Compound; Space group; Case; Functional; Remark; Result
FeSc2Mg; P4/mmm; +2% biaxial strain in the (001) plane; revTPSS; -; volume 19.3 Å³/atom
Pt6Y2B; Fm-3m; -; HSE; doubtful: the cell is unstable against strain in DFT; "elastic constant C11 173.1 GPa; elastic constant C12 196.1 GPa; elastic constant C44 -117.4 GPa"
MnFePdNi; Pmmm; -; PET-OMat-S (machine-learned potential); -; "shear modulus (Hill average) 57.07 GPa; Young's modulus (Hill average) 141.7 GPa; highest zone-centre vibration of the computed cell 262.7 cm⁻¹; Poisson's ratio (Hill average) 0.241; longitudinal speed of sound in a polycrystal 4.353 km/s; transverse speed of sound in a polycrystal 2.542 km/s"
Sc4RuCo; I422; at 2 GPa; HSE; -; volume 18.8 Å³/atom
full-Heusler Co2CrGe; -; -; SCAN; -; "density of states within about 0.2 eV of the Fermi level 0.448 states/eV per atom; mean Fermi velocity 2.954 10⁵ m/s; spin polarisation near the Fermi level 96.19 %; largest spin moment on one atom 2.206 μB"
InCuOTe; P4/nmm; -; SevenNet-l3i5 (machine-learned potential); without LO-TO splitting; top optical phonon 461 cm-1
In3N2P; Cmc21; -; vdW-DF-C09; doubtful: it includes the strain energy of another functional's geometry; energy of formation -0.15 eV/atom
Mo3Ru4Co; Cmm2; -; r²SCAN; -; "density of states within about 0.2 eV of the Fermi level 0.884 states/eV per atom; shear modulus (Hill average) 119.5 GPa; Young's modulus (Hill average) 315.1 GPa; Poisson's ratio (Hill average) 0.318; longitudinal speed of sound in a polycrystal 6.334 km/s; transverse speed of sound in a polycrystal 3.272 km/s"
Sr3Sb2P; P-62m; +3.6% shear strain between [1-100] and [11-20]; r²SCAN; -; theoretical band gap 0.17 eV
SnNi5; C2/m; -; OFR2; -; density of states within about 0.2 eV of the Fermi level 1.244 states/eV per atom
Ni6VSi; P4/mmm; +1.6% uniaxial strain along [100]; GGA-PBEsol; -; volume 10.6 Å³/atom
Au4Ge; I4/m; -; GGA-PBEsol; -; volume 17.1 Å³/atom
Pb7Si; P-4m2; -; TM; -; energy of formation 0.49 eV/atom
MoZrCN; R3m; -; PET-MAD-S 1.6 (machine-learned potential); -; volume 11.3 Å³/atom
CoCuV6; Pm-3; -; BEEF-vdW; -; volume 12.8 Å³/atom
LuGaB2O6; R-3; -1.5% biaxial strain in the (0001) plane; GGA-PBEsol; -; "hole mass (harmonic mean over directions) 1.699 m_e; energy relative to the unstrained cell 5.557 meV/atom; mean in-plane stress, positive in tension -5.772 GPa"
NiV2; I4/mmm; -; DFT-LDA; -; "density of states within about 0.2 eV of the Fermi level 1.724 states/eV per atom; mean Fermi velocity 2.030 10⁵ m/s"
Cd2GeSe4; Aem2; -; GGA-PBEsol; -; volume 25.9 Å³/atom
Al2Cu2AgPt3; Pmmm; -; AM05; -; density of states within about 0.2 eV of the Fermi level 0.241 states/eV per atom
Ag2HgGeTe4; Pmn21; -; MACE-MPA-0 (machine-learned potential); -; energy of formation -0.14 eV/atom
Zr3Rh2Ga4; P-6; at 8 GPa; GGA-PBEsol; -; density of states within about 0.2 eV of the Fermi level 0.320 states/eV per atom
In2AgAuNi; P3m1; -1% uniaxial strain along [11-20]; GGA-PBEsol; -; "density of states within about 0.2 eV of the Fermi level 0.474 states/eV per atom; energy relative to the unstrained cell 0.263 meV/atom; uniaxial stress, positive in tension -0.351 GPa"
Ni2ZrHfSi4; P4mm; at 2 GPa; r²SCAN; -; volume 14.8 Å³/atom
Ni2RhW; P4/mmm; -; GGA-PBEsol; -; bulk modulus 283 GPa